DFT results

Q: What does DFT-LDA give for the (100) surface of PtNiSi2 (space group Pmn21) (7.0 Å film)?
A: The average DOS within approximately ±0.2 eV of the Fermi level is 0.406 states/eV per atom.

Task: estimate the GGA-PBEsol result for the (100) surface of orthorhombic perovskite SrRuO3 (8.2 Å film).
Answer: average DOS within approximately ±0.2 eV of the Fermi level 0.868 states/eV per atom

Q: What does optB86b-vdW give for the (111) surface of fluorite-type CoSi2 (12.3 Å film)?
A: The average DOS within approximately ±0.2 eV of the Fermi level is 0.521 states/eV per atom.

Task: estimate the GGA-PBE result for the (001) surface of InBi (space group P4/nmm) (9.7 Å film) (remark: doubtful).
Answer: average DOS within approximately ±0.2 eV of the Fermi level 0.334 states/eV per atom

Task: estimate the GGA-PBE result for the (100) surface of Si3CGe2 (space group I-4m2) (5.4 Å film).
Answer: average DOS within approximately ±0.2 eV of the Fermi level 0.427 states/eV per atom

Task: estimate the r²SCAN result for NbCo2Al (space group P4/mmm).
Answer: average DOS within approximately ±0.2 eV of the Fermi level 0.672 states/eV per atom and ⟨vF⟩ 4.229 10⁵ m/s

Q: What does r²SCAN give for the (001) surface of TiMo2Si6 (space group C222) (6.5 Å film)?
A: The average DOS within approximately ±0.2 eV of the Fermi level is 0.492 states/eV per atom.

Task: estimate the GGA-PBE result for the (110) surface of TiCrN2 (space group P4/mmm) (4.2 Å film).
Answer: average DOS within approximately ±0.2 eV of the Fermi level 0.451 states/eV per atom, DOS spin polarization near EF 18.56 % and maximum local spin moment 2.374 μ_B

Task: estimate the AM05 result for Ba2N (space group R-3m).
Answer: average DOS within approximately ±0.2 eV of the Fermi level 0.576 states/eV per atom and ⟨vF⟩ 3.076 10⁵ m/s

Q: What does GGA-PBEsol give for the (10-10) surface of Hf2ZrCN2 (space group P-3m1) (5.6 Å film)?
A: The average DOS within approximately ±0.2 eV of the Fermi level is 0.503 states/eV per atom.

Task: estimate the GGA-PBE result for the (0001) surface of ordered In0.25Al0.75 (space group P63/mmc) (10.3 Å film) (remark: doubtful).
Answer: average DOS within approximately ±0.2 eV of the Fermi level 0.553 states/eV per atom

Q: What does r²SCAN give for the (0001) surface of omega-Zr (5.2 Å film)?
A: The average DOS within approximately ±0.2 eV of the Fermi level is 1.355 states/eV per atom.

Q: What does WC give for the (110) surface of WGeSi (space group P4/mmm) (9.2 Å film) (remark: doubtful)?
A: The average DOS within approximately ±0.2 eV of the Fermi level is 0.514 states/eV per atom.

Task: estimate the GGA-PBEsol result for a slab cut parallel to the (0001) plane of Bi (about 8 Å thick, with Sn for the outermost Bi).
Answer: average DOS within approximately ±0.2 eV of the Fermi level 0.741 states/eV per atom

Task: estimate the r²SCAN result for HfZrCN (space group R3m).
Answer: average DOS within approximately ±0.2 eV of the Fermi level 0.232 states/eV per atom and ⟨vF⟩ 8.811 10⁵ m/s

Task: estimate the GGA-PBE result for the (110) surface of YAuPb (space group F-43m) (9.5 Å film).
Answer: average DOS within approximately ±0.2 eV of the Fermi level 0.481 states/eV per atom

Q: What does r²SCAN give for MoP (space group P-6m2)?
A: The average DOS within approximately ±0.2 eV of the Fermi level is 0.360 states/eV per atom and the ⟨vF⟩ is 6.565 10⁵ m/s.

Q: What does GGA-PBE give for the (110) surface of B2 MgAu (9.3 Å film)?
A: The average DOS within approximately ±0.2 eV of the Fermi level is 0.345 states/eV per atom.

Q: What does r²SCAN give for the (001) surface of NiSbSe (space group P213) (12.1 Å film)?
A: The average DOS within approximately ±0.2 eV of the Fermi level is 0.420 states/eV per atom.

Task: estimate the GGA-PBE result for HfCu (space group Pm-3m).
Answer: average DOS within approximately ±0.2 eV of the Fermi level 1.411 states/eV per atom and ⟨vF⟩ 2.632 10⁵ m/s

Q: What does WC give for the (11-20) surface of TaCu (space group R-3m) (9.8 Å film)?
A: The average DOS within approximately ±0.2 eV of the Fermi level is 0.788 states/eV per atom.

Task: estimate the GGA-PBE result for a slab cut parallel to the (110) plane of Zr2PtCu (about 9 Å thick, with Au for the outermost Cu).
Answer: average DOS within approximately ±0.2 eV of the Fermi level 0.893 states/eV per atom

Task: estimate the GGA-PBEsol result for a slab cut parallel to the (110) plane of RuNiAl2 (about 10 Å thick, with Cu for the outermost Al).
Answer: average DOS within approximately ±0.2 eV of the Fermi level 0.790 states/eV per atom, DOS spin polarization near EF -3.56 % and maximum local spin moment 0.122 μ_B

Task: estimate the GGA-PBE result for the (10-10) surface of VSe (space group P63/mmc) (15.8 Å film).
Answer: average DOS within approximately ±0.2 eV of the Fermi level 0.983 states/eV per atom, DOS spin polarization near EF 52.64 % and maximum local spin moment 1.845 μ_B

Q: What does RPBE give for antifluorite Ir2P?
A: The average DOS within approximately ±0.2 eV of the Fermi level is 0.311 states/eV per atom and the ⟨vF⟩ is 9.576 10⁵ m/s.

Q: What does r²SCAN give for a slab cut parallel to the (10-10) plane of Sr (about 11 Å thick, with Pb for the outermost Sr) (remark: doubtful: the average over energy may be far from the value at the Fermi level itself, and can even change the other way)?
A: The average DOS within approximately ±0.2 eV of the Fermi level is 1.079 states/eV per atom.

Q: What does PW91 give for a (100) film of WMoSi4 (about 8 Å thick ({001} on the underlying tetragonal axes))?
A: The average DOS within approximately ±0.2 eV of the Fermi level is 0.548 states/eV per atom.

Q: What does GGA-PBEsol give for a slab cut parallel to the (100) plane of IrO2 (about 11 Å thick, with S for the outermost O)?
A: The average DOS within approximately ±0.2 eV of the Fermi level is 0.607 states/eV per atom.

Task: estimate the r²SCAN result for a two-dimensional crystal of TiSnS2Se2 (space group C2/m) (1 layer).
Answer: average DOS within approximately ±0.2 eV of the Fermi level 0.181 states/eV per atom

Task: estimate the GGA-PBE result for the (010) surface of Pd7Ga3 (space group C2/m) (4.1 Å film).
Answer: average DOS within approximately ±0.2 eV of the Fermi level 0.471 states/eV per atom

Task: estimate the r²SCAN result for the (11-20) surface of PtCuAl4 (space group R-3m) (6.2 Å film) (remark: doubtful).
Answer: average DOS within approximately ±0.2 eV of the Fermi level 0.383 states/eV per atom

Task: estimate the GGA-PBE result for the (0001) surface of Mg3Au (space group P63/mmc) (4.2 Å film).
Answer: average DOS within approximately ±0.2 eV of the Fermi level 0.411 states/eV per atom